| Formula | System | Theory | Remark | Shortest P–Hf bond length, q = -3 [Å] |
|---|---|---|---|---|
| ferroelectric orthorhombic HfO$_2$ | point defect P$_\text{i}$ | DFT (r2SCAN) | the guest may have taken a host atom's site | 2.39 |